We ran r²SCAN+D3(BJ) on TaNbO<sub>2</sub>I<sub>4</sub> [No. 8] (remark: doubtful) and found that its conduction-band effective mass is 0.90 m₀. We ran PET-OMAD-S (machine-learned potential) on LiMgSeCl [No. 160] and found that its ΔE<sub>f</sub> is -1.48 eV atom⁻¹. We ran r²SCAN on InAl2N3 [I-4m2] (-0.5% biaxial strain in the (001) plane) and found that its volume is 11.9 Å^3/atom. When O1-NiO2 [P-3m1] (-1.6% uniaxial strain along [1-100]) is calculated with vdW-DF2 (remark: doubtful: it relaxed to a cell whose proportions differ from the given one's by over 8%), the volume is 10.6 Å^3/atom. When Pt3TeS3Se2 [Cm] is calculated with rVV10, the bulk elastic modulus is 55 GPa. When MgSnS<sub>2</sub> [No. 156] is calculated with GGA-PBEsol, the C13 is 37.49 GPa, the C33 is 76.43 GPa, the C44 is 14.31 GPa, the ν<sub>VRH</sub> is 0.353, the polycrystalline longitudinal sound velocity is 4.532 km s⁻¹ and the aggregate shear-wave velocity V<sub>S</sub> is 2.159 km s⁻¹. We ran HSE on MgSe [No. 59] and found that its computed band gap is 3.62 eV. In experiments on MgSe (zinc blende, F-43m), the band gap is 4.05 eV (300 K). When Ti<sub>4</sub>GaSn [No. 12] is calculated with WC, the N(E) within ~0.2 eV of E<sub>F</sub> is 0.721 states/eV per atom. When Ga2NP [P3m1] is calculated with GGA-PBEsol, the direction-averaged ω<sub>p</sub> is 1.783 eV, the free-carrier plasma energy in the ab plane is 1.951 eV, the bare c-axis plasma frequency ω<sub>p</sub>,c is 1.389 eV, the direction-averaged resistivity scaling figure of merit (ρ<sub>0λ</sub>) is 74.04 10⁻¹⁶ Ω m², the ρλ figure of merit for basal-plane transport is 57.74 10⁻¹⁶ Ω m² and the out-of-plane (c-axis) ρλ product is 170.0 10⁻¹⁶ Ω m². When Sn<sub>2</sub>HfSiO<sub>8</sub> [No. 65] is calculated with r²SCAN+rVV10, the ΔE<sub>f</sub> is -2.57 eV atom⁻¹. When V6WSn [Pm-3] is calculated with GGA-PBEsol (remark: without LO-TO splitting), the top zone-centre optical mode is 292 cm⁻¹. When V<sub>4</sub>As<sub>2</sub>CN [No. 164] is calculated with LDA, the N(E) within ~0.2 eV of E<sub>F</sub> is 0.694 states/eV per atom. When YHfAu4 [P4/mmm] is calculated with WC, the N(E) within ~0.2 eV of E<sub>F</sub> is 0.321 states/eV per atom. When ZrAuSn2 [P4/mmm] is calculated with HSE, the N(E) within ~0.2 eV of E<sub>F</sub> is 0.356 states/eV per atom and the mean magnitude of the group velocity on the Fermi surface is 7.549 10⁵ m/s. We ran rVV10 on Zr<sub>3</sub>S<sub>4</sub>Te<sub>2</sub> [No. 164] (-0.5% biaxial strain in the (0001) plane) and found that its volume is 25.6 Å^3/atom. When YScSeS [No. 8] is calculated with r²SCAN, the computed band gap is 0.00 eV.